DFT results

When neutral Bi_Rh in intermetallic Ti4RhBi2 (space group C2/c, monoclinic) (28-atom cell, from the pure elements) is calculated with PBEsol, the formation energy E_f is 2.57 eV.